DFT results

crystal, method, remark, VBO (film relative to the substrate) [eV], CBO (film relative to the substrate) [eV]
BaNb2O6(001) (C2221) on LaCuO2(01-12) (R-3m), r2SCAN+rVV10 with HSE06 band edges, -, -1.32, -0.80
GeS(100) (Pnma) on Ga2O3(0001) (R-3c), r2SCAN+rVV10 with HSE06 band edges, -, 2.58, -0.36
Pmc21 AlInN2(110) [wurtzite (10-10)] on P-3m1 AgScSe2(10-10), r2SCAN+rVV10 with HSE06 band edges, -, -1.47, -0.31
BN(110) (F-43m) on MgSiN2(010) (Pna21), r2SCAN+rVV10 with HSE06 band edges, -, 0.00, 0.20
Ibam Ba2ZnSb2(010) on R-3m Ca2PI(0001), r2SCAN+rVV10 with HSE06 band edges, -, 2.04, 0.33
Pna21 ZnSiN2(010) on P2/c NiWO4(120), r2SCAN+rVV10 with HSE06 band edges, -, 1.45, 2.44
P21/c La2Si2O7(011) on I-42m Ag2ZnSnS4(001), r2SCAN+rVV10 with HSE06 band edges, -, -1.96, 3.66
Ag2GeO3(001) (P212121) on Si2CN4(100) (Aea2), r2SCAN+rVV10 with HSE06 band edges, -, 0.22, -4.31
Sb2Se3(100) (Pnma) on BeSe(100) (F-43m), r2SCAN+rVV10 with HSE06 band edges, -, -0.22, -2.22
AgInTe2(110) (I-42d) on ZnSnSb2(110) (I-42d), r2SCAN+rVV10 with dielectric-dependent hybrid r2SCAN band edges, not checked against measurements, -0.57, 0.03
SrTa2O6(100) (Pnma) on ZnS(110) (F-43m), r2SCAN+rVV10 with HSE06 band edges, -, -3.00, -1.60
KLuS2(0001) (R-3m) on NdOBr(001) (P4/nmm), r2SCAN+rVV10 with HSE06 band edges, 4f levels left out, 4.80, 2.58
HfO2(101) (P42/nmc) on CdTe(110) (F-43m), r2SCAN+rVV10 with HSE06 band edges, -, -3.26, 1.75
"MgSiAs2(001) (I-42d) on Si(100) (Fd-3m), fit 3", r2SCAN+rVV10 with HSE06 band edges, this method missed its lab check, -0.50, 0.14
Cu2MgSiS4(010) (Pmn21) on BaSe3(100) (P-421m), r2SCAN+rVV10 with HSE06 band edges, -, 0.10, 1.35
Sc2O3(110) (Ia-3) on Ag2O(110) (Pn-3m), r2SCAN+rVV10 with HSE06 band edges, -, -1.27, 3.39
ScAlN2(110) (Pmc21) [wurtzite (10-10)] on BAs(110) (F-43m), r2SCAN+rVV10 with HSE06 band edges, -, -2.68, -0.22
AlInP2(100) (P-4m2) [zincblende (110)] on RuSi(110) (P213), r2SCAN+rVV10 with HSE06 band edges, -, -0.89, 0.61
Te2SO7(010) (Pmn21) on HfPdSn(100) (F-43m), r2SCAN+rVV10 with HSE06 band edges, -, -2.86, 1.39
La2Hf2O7(110) (Fd-3m) on CuGaSe2(110) (I-42d), r2SCAN+rVV10 with HSE06 band edges, -, -2.62, 1.92
InSe(0001) (P63/mmc) on InI(010) (Cmcm), r2SCAN+rVV10 with HSE06 band edges, -, -0.95, -1.24
LaCuOS(001) (P4/nmm) on Cu3NbSe4(100) (P-43m), r2SCAN+rVV10 with HSE06 band edges, -, 0.90, 1.60
CuInSe2(110) (I-42d) on CuBr(110) (F-43m), r2SCAN+rVV10, not checked against measurements, -0.15, -1.01
Ga2O3(01-12) (R-3c) on HfZrO4(001) (P21) [ferroelectric hafnia (100)], r2SCAN+rVV10 with HSE06 band edges, -, 0.39, -0.70
"InAs(110) (F-43m) on InGaSb2(100) (P-4m2) [zincblende (110)], fit 3", r2SCAN+rVV10 with dielectric-dependent hybrid r2SCAN band edges, this method missed its lab check, -0.69, -0.46
MoS2(0001) (P63/mmc) on SiC(111)B (F-43m), r2SCAN+rVV10 with HSE06 band edges, -, 0.03, -0.75
"MgGeAs2(100) (I-42d) on MgSiAs2(100) (I-42d), fit 3", r2SCAN+rVV10 with HSE06 band edges, not checked against measurements, 0.23, -0.02
P-3m1 Sm2O2S(0001) on I4/m Ga2Te5(100), r2SCAN+rVV10 with HSE06 band edges, 4f levels left out, 0.21, 2.65
Fd-3m ZnAl2O4(110) on P-4m2 Ga2AsP(100) [zincblende (110)], r2SCAN+rVV10 with HSE06 band edges, -, -3.28, 1.00
"AlInP2(112) (P-4m2) [zincblende (110)] on CuInSe2(110) (I-42d), fit 2", HSE, not checked against measurements, -0.44, 1.01
P-3m1 Ba3MgNb2O9(11-20) on P21/m HfS3(001), r2SCAN+rVV10 with HSE06 band edges, -, -0.61, 1.71
F-43m BP(100) on Ia-3 In2O3(100), r2SCAN+rVV10 with HSE06 band edges, -, 2.75, 2.10